r2SCAN+rVV10 run on Si(001) surface covered with SiO2, Si dangling bond (backed by three Si, a model of the Pb1 centre) near the interface, 0.6 Å into the Si from interface 2, total charge 0, reaction: Si-H + HF → Si-F + H2 (remark: one path at one site in one model; not checked against measurements) finished: forward barrier = 1.52 eV
HISS run on a Si dangling bond (backed by three C) near the interface of SiO2 on 4H-SiC(11-20), 0.8 Å into the 4H-SiC from interface 2, total charge 0, reaction: Si• + H2 → Si-H + H (remark: one path at one site in one model; the H2 is bound to the site; the same calculation in HSE06 missed its lab check) finished: forward barrier = 0.11 eV, reverse barrier = 0.10 eV, reaction energy (final less initial state) = 0.01 eV
HSE run on near-interfacial regular In-O bond in model 2 of the amorphous SiO2/InGaZnO4 stack, both layers being amorphous, 0.4 Å into the amorphous SiO2 from interface 1, total charge 0, reaction: among the atoms of In-O + HCl, a step that breaks In-O, In-O and In-O and forms In-O, In-O, In-Cl and Zn-O (remark: one path at one site in one model; a more direct path may be much lower; an end point may not be fully relaxed; may include a change elsewhere in the stack; more than one step, with one saddle converged; not checked against measurements) finished: forward barrier = 0.60 eV
RPBE run on a Si dangling bond (backed by three Si) near the interface of HfO2/SiO2 on Si(001), 0.6 Å into the Si from interface 4, the lower (001) face of Si against SiO2, total charge 0, reaction: Si-F + H2O → Si-OH + HF (remark: one path at one site in one model; not checked against measurements) finished: forward barrier = 1.25 eV, reverse barrier = 0.91 eV, reaction energy (final less initial state) = 0.34 eV